Calculated properties

Task: estimate the GGA-PBE result for MoS2Cl3 in Immm.
Answer: density ρ 2.89 g/cm³, energy above the convex hull of competing phases 63 meV per atom and E_coh per atom 3.45 eV atom⁻¹

Q: What does r²SCAN give for triclinic Li₇Cd₄Al₂P₇ in P1?
A: The density ρ is 3.52 g/cm³ and the E_coh per atom is 2.96 eV atom⁻¹.

Task: estimate the r²SCAN result for hexagonal SrAgAs in P6₃/mmc.
Answer: density ρ 6.01 g/cm³, energy above the convex hull of competing phases -62 meV per atom and E_coh per atom 3.43 eV atom⁻¹

Task: estimate the r2SCAN+rVV10 result for hexagonal La₃SbSe₂ in P6₃/mmc.
Answer: density ρ 6.35 g/cm³, energy above the convex hull of competing phases 30 meV per atom, E_coh per atom 5.48 eV atom⁻¹ and electronic DOS g(EF) 0.29 per eV per atom

Task: estimate the GGA-PBE result for hexagonal DyPdSn in P-62m.
Answer: density ρ 9.76 g/cm³, energy above the convex hull of competing phases -98 meV per atom and electronic DOS g(EF) 0.37 per eV per atom

Task: estimate the GGA-PBEsol result for orthorhombic KAuS₂ in Pmmm.
Answer: density ρ 4.83 g/cm³

Q: What does r2SCAN+rVV10 give for trigonal Sr₂Zn₂O(BO₃)₂ in P-3?
A: The density ρ is 4.26 g/cm³, the energy above the convex hull of competing phases is 309 meV per atom and the E_coh per atom is 5.40 eV atom⁻¹.

Task: estimate the r²SCAN result for PmMgAg2 in R-3m.
Answer: density ρ 7.23 g/cm³ and electronic DOS g(EF) 0.86 per eV per atom

Q: What does GGA-PBE give for trigonal Ti₃O in P-31c?
A: The density ρ is 4.85 g/cm³, the energy above the convex hull of competing phases is -16 meV per atom, the E_coh per atom is 6.14 eV atom⁻¹ and the electronic DOS g(EF) is 0.57 per eV per atom.

Task: estimate the r2SCAN+U result for perovskite scandium chromite.
Answer: density ρ 4.83 g/cm³ and energy above the convex hull of competing phases 23 meV per atom

Task: estimate the r²SCAN result for tetragonal ZrNbSi in I4/mmm.
Answer: density ρ 6.48 g/cm³, energy above the convex hull of competing phases 6 meV per atom, E_coh per atom 6.40 eV atom⁻¹ and electronic DOS g(EF) 0.45 per eV per atom

Q: What does r2SCAN+rVV10 give for V5O4(PO4)2 in P-1?
A: The density ρ is 4.39 g/cm³, the energy above the convex hull of competing phases is 24 meV per atom and the E_coh per atom is 6.07 eV atom⁻¹.